Mg3(PO4)2·8H2O (C2/m): theory against experiment

Density: expt.: 2.195 g/cm³ (bobierrite) | calculated: r²SCAN+rVV10 2.33 g/cm³